DFT results

Crystal & Symmetry & Functional & Heat of formation [eV atom⁻¹] \\
\hline
ordered Sr₂PI₀.₅Br₀.₅ & R3̄m, rhombohedral & r²SCAN+rVV10 & -1.75 \\
AgTe₂ & Pa3̄, cubic & r²SCAN+rVV10 & -0.03 \\
C₈H₆Br₂O₄ & P2₁/c, monoclinic & r²SCAN+rVV10 & -0.26 \\
RbTlMn₂Br₆ & C2/c, monoclinic & r²SCAN+U+rVV10 & -1.28 \\
SrZn2GaSn & I4mm & r²SCAN & -0.42 \\
ScZrCoSi₂ & C2/m, monoclinic & r²SCAN & -0.86 \\
Cs2PtP2 & Cmcm & r²SCAN+rVV10 & -0.68 \\
Cs₂TeAt₆ & Fm3̄m, cubic & r²SCAN+rVV10 & -0.79 \\
ordered TiGa₀.₅Al₁.₅ & Cmmm, orthorhombic & r²SCAN & -0.47 \\
ThIrGa & P-62m & r²SCAN & -0.98 \\
Sc₄AsSe₄ & I4/m, tetragonal & r²SCAN & -1.81 \\
Mg₃RuGa₂ & Immm, orthorhombic & r²SCAN & -0.21 \\
VRh2Pt3 & Fddd & r²SCAN & -0.33 \\
Y₂Pd₅Ga₅ & Pmmm, orthorhombic & r²SCAN & -0.80 \\
Y₂CuZn & P4/mmm, tetragonal & r²SCAN & -0.30 \\
BiTcO₄F & C2/m, monoclinic & r²SCAN & -1.62 \\
Sr₅Ru₂N₇ & P1̄, triclinic & r²SCAN & -0.64 \\
SrAl₃ & Pmmn, orthorhombic & r²SCAN & -0.21 \\
Mn₃CoIr₁₂ & P4/mmm, tetragonal & r²SCAN & -0.17 \\
LaCe₃O₄ & Pm3̄m, cubic & r²SCAN+U & -3.16 \\
C13H11NNiO6 & P-1 & r²SCAN+rVV10 & -0.44 \\
C₃H₁₁N₆O₃PS₂ & P1̄, triclinic & r²SCAN+rVV10 & -0.57 \\
PdGa2 & Fm-3m & r²SCAN & -0.44 \\
C11H8BrN3O & P-1 & r²SCAN+rVV10 & -0.05 \\